DFT results

1. FeO (C2/c): PBEsol+DMFT at 600 K with no U on the anions E(α = 5 μm⁻¹) in DMFT (insulator) 3.3 eV, α(633 nm) from DMFT 0.3 per μm, reflectivity at 633 nm (DMFT) 14 %, Eg (paramagnetic, DMFT optics) 1.2 eV, solar absorptance αs of a 200 nm thick film (DMFT) 10.9 %
2. SrV2O6 (strontium vanadium oxide) (No. 62): r2SCAN+DMFT at 600 K with no U on the anions E(α = 5 μm⁻¹) in DMFT (insulator) 3.3 eV, solar absorptance αs of a 200 nm thick film (DMFT) 2.7 %, α(633 nm) from DMFT 0.0 per μm, reflectivity at 633 nm (DMFT) 16 %, Eg (paramagnetic, DMFT optics) 3.3 eV
3. Li3V2(HPO4)2(PO4)2 (No. 1): r2SCAN+DMFT at 600 K with no U on the anions E(α = 5 μm⁻¹) in DMFT (insulator) 3.4 eV, DMFT solar absorptance of an insulating film 200 nm thick 9 %, α(633 nm) from DMFT 0.3 per μm, reflectivity at 633 nm (DMFT) 9 %
4. RbYMnWO6 (No. 4): PBEsol+DMFT at 600 K with no U on the anions E(α = 5 μm⁻¹) in DMFT (insulator) 2.5 eV, α(633 nm) from DMFT 0.0 per μm, reflectivity at 633 nm (DMFT) 16 %, Eg (paramagnetic, DMFT optics) 2.3 eV, DMFT solar absorptance of an insulating film 200 nm thick 18 %
5. SrCo2(AsO4)2 (No. 147): PBEsol+DMFT at 600 K with no U on the anions E(α = 5 μm⁻¹) in DMFT (insulator) 3.9 eV, α(633 nm) from DMFT 0.0 per μm, reflectivity at 633 nm (DMFT) 8 %, Eg (paramagnetic, DMFT optics) 2.6 eV, DMFT solar absorptance of an insulating film 200 nm thick 2 %